Computed values

At the r2SCAN+rVV10 level, Tl2HgNpCl6 (R3) shows a volume of 35 Å^3/atom.
At the DFT (r2SCAN) level, Mg4Ag2Au (R-3m) shows a volume of 20 Å^3/atom.
At the DFT (r2SCAN) level, intermetallic WPt9Ga2 (P4/mmm) shows a volume of 15 Å^3/atom.
According to r2SCAN+rVV10, yttrium indium sulfide (Y2InS) (R-3m) has a volume of 25 Å^3/atom.
According to DFT (r2SCAN), Ti12InGa3 (Pmmm) has a volume of 17 Å^3/atom.
According to DFT (r2SCAN), nickel manganese sulfide (Ni3Mn3S8) (R-3m) has a volume of 16 Å^3/atom.
At the DFT (r2SCAN) level, hafnium manganese boride (Hf2MnB2) (P4/mbm) shows a volume of 12 Å^3/atom.
According to DFT (r2SCAN), Ti2CrCoIr2Ga2 (P-4m2) has a volume of 14 Å^3/atom.